| formula | space group | case | method | remark | result |
|---|---|---|---|---|---|
| Ba3SrCa4Sn4 | Pm, No. 6 | - | HSE06 | - | calculated band gap 0.6 eV |
| SnPb2SiO8 | Immm, No. 71 | - | r2SCAN | - | conduction-band effective mass 0.15 m_0 |
| In5Al2P4As3 | R3m | - | r2SCAN | - | wavenumber of the lowest-lying optical phonon at the Brillouin zone centre (negative if imaginary) 30.39 cm-1 |
| Fe4Ga3 | I4/mmm, No. 139 | - | PBEsol | - | V/N 12 Å^3/atom |
| Mn2CoGe | F-43m, No. 216 | - | PBEsol+SOC | doubtful | calculated band gap 0.0 eV |
| MgZn2Hg3Se4Te2 | Cm, No. 8 | - | PBEsol | - | bulk elastic modulus 50 GPa |
| Ba4MgIn | P4/mmm | - | HSE06 | - | calculated band gap 0.0 eV |
| Hg5SSeTe3 | R3m, No. 160 | under uniaxial strain of -1% in the [0001] direction | SOGGA | - | V/N 31 Å^3/atom |